DFT results

Formula	Space group	Case	Theory	Hole conductivity effective mass (directional harmonic mean) [m_0]	Strain energy Es [meV/atom]	Average in-plane stress (σxx + σyy)/2 (tensile > 0) [GPa]
ordered WS0.75Se1.25	Pm	+1.6% biaxial strain in the (001) plane, other dimensions held	rev-vdW-DF2	0.760	7.373	3.780